* Sc2CuAl (space group Amm2): r²SCAN Im ε_inter at ħω = 0.5 eV 55, Im ε_inter at ħω = 0.75 eV 48, Im ε_inter at ħω = 1 eV 42, Im ε_inter at ħω = 1.25 eV 30, Im ε_inter at ħω = 1.5 eV 19, Im ε_inter at ħω = 2 eV 12
* MgHf2In (space group P4/mmm): r²SCAN Im ε_inter at ħω = 0.5 eV 70, Im ε_inter at ħω = 0.75 eV 32, Im ε_inter at ħω = 1 eV 23, Im ε_inter at ħω = 1.25 eV 15, Im ε_inter at ħω = 1.5 eV 18, Im ε_inter at ħω = 2 eV 15
* Zr₃C₂P (space group No. 194): r²SCAN Im ε_inter at ħω = 3 eV 11, Im ε_inter at ħω = 5 eV 8.6
* Zn₃Pt₄Sr₂Sb (space group No. 115): r²SCAN Im ε_inter at ħω = 0.5 eV 62, Im ε_inter at ħω = 0.75 eV 54, Im ε_inter at ħω = 1 eV 29, Im ε_inter at ħω = 1.25 eV 26, Im ε_inter at ħω = 1.5 eV 29, Im ε_inter at ħω = 2 eV 16
* MgY₂C (space group No. 194): r²SCAN Im ε_inter at ħω = 0.5 eV 62, Im ε_inter at ħω = 0.75 eV 63, Im ε_inter at ħω = 1 eV 27, Im ε_inter at ħω = 1.25 eV 14, Im ε_inter at ħω = 1.5 eV 12, Im ε_inter at ħω = 2 eV 12
* Zr₆Ge₂B (space group No. 189): r²SCAN Im ε_inter at ħω = 0.5 eV 47, Im ε_inter at ħω = 0.75 eV 26, Im ε_inter at ħω = 1 eV 21, Im ε_inter at ħω = 1.25 eV 24, Im ε_inter at ħω = 1.5 eV 30, Im ε_inter at ħω = 2 eV 24
* FeTi₆S₂ (space group No. 189): r²SCAN Im ε_inter at ħω = 3 eV 17, Im ε_inter at ħω = 5 eV 7.3
* Ga₃AgPd₅ (space group No. 193): r²SCAN Im ε_inter at ħω = 3 eV 8.6, Im ε_inter at ħω = 5 eV 6.2
* BiIn₃Mg₁₂ (space group No. 123): r²SCAN Im ε_inter at ħω = 3 eV 7.6, Im ε_inter at ħω = 5 eV 1.5
* AlCr₈Ta₂Hf (space group No. 156): r²SCAN Im ε_inter at ħω = 3 eV 23, Im ε_inter at ħω = 5 eV 10
* AlRu₂Y₂ (space group No. 64): r²SCAN Im ε_inter at ħω = 3 eV 15, Im ε_inter at ħω = 5 eV 6.7
* CaAu2GaGe (space group P4/nmm): r²SCAN Im ε_inter at ħω = 0.5 eV 51, Im ε_inter at ħω = 0.75 eV 42, Im ε_inter at ħω = 1 eV 23, Im ε_inter at ħω = 1.25 eV 17, Im ε_inter at ħω = 1.5 eV 13, Im ε_inter at ħω = 2 eV 14
* HfScN₂ (space group No. 123): r²SCAN Im ε_inter at ħω = 3 eV 1.2, Im ε_inter at ħω = 5 eV 5.5
* MgBaAs₂ (space group No. 42): r2SCAN+rVV10 Im ε_inter at ħω = 3 eV 7.3, Im ε_inter at ħω = 5 eV 11
* SnInZr₄N₂ (space group No. 187): r²SCAN Im ε_inter at ħω = 3 eV 13, Im ε_inter at ħω = 5 eV 8.6
* CuTa₄Ge (space group No. 97): r²SCAN Im ε_inter at ħω = 0.5 eV 47, Im ε_inter at ħω = 0.75 eV 40, Im ε_inter at ħω = 1 eV 29, Im ε_inter at ħω = 1.25 eV 31, Im ε_inter at ħω = 1.5 eV 26, Im ε_inter at ħω = 2 eV 19